Calculated properties

Crystal	Symmetry	Theory	Computed band gap [eV]	measured
lambda-Ta$_2$O$_5$	-	HSE06 hybrid DFT	3.77	Ta2O5 (phase not stated): band gap 3.9 eV
CaCr$_2$O$_4$	Cmcm, orthorhombic	HSE06 hybrid DFT	3.89	-
Ti$_8$N$_5$	P-4m2, tetragonal	r2SCAN meta-GGA	0.00	-
HfO$_2$	Pbcn, orthorhombic	HSE06 hybrid DFT	6.42	HfO2 (phase not stated): band gap 5.5 eV
Al(NH$_3$)(NH$_2$)F$_2$	Pc, monoclinic	HSE06 hybrid DFT	6.91	-
AsTeSe	C2/m, monoclinic	HSE06 hybrid DFT	0.65	-
epsilon-TaN	P-62m, hexagonal	revTPSS	0.00	band gap 0 eV (ε, hexagonal, a metal, no gap)
Sr$_5$MgAl$_2$(BO$_3$)$_6$	R-3, rhombohedral	DD-r2SCANH with spin-orbit coupling	8.38	-